alpha-quartz GeO2 in #152, H–vacancy defect pair (H(i)–V(O)), charge -1, atom: Ge with 3 O at 1.78 to 1.80 Å and 1 Ge at 2.51 Å, 1.5 Å from the defect by PBEsol ΔSCF on r²SCAN geometries (remark: such values missed their lab check) -> ΔE_B(Ge 2p) relative to the perfect crystal -1.24 eV